Computed values

MACE-MPA-0 (machine-learned potential) gives ordered Mg₀.₄Zn₀.₆O (space group Imm2, orthorhombic) a bulk modulus K of 123 GPa. PBEsol predicts that a neutral oxygen monovacancy (V(O)) (site 1 of 9) in Ba₂SrTi₃O₉ (space group Pm, monoclinic) (30-atom cell, from the pure elements) (remark: doubtful) has an energy of formation of 5.43 eV.